Computed values

2H-molybdenum(IV) sulfide (space group P63/mmc, no. 194), Ta–N complex (Ta_Mo–N_S), 2H, expt. lattice constants, q = 0, Cs defect symmetry
functional: HSE
average distance between the defect N atom and 2 neighboring Mo atoms: 1.983 Å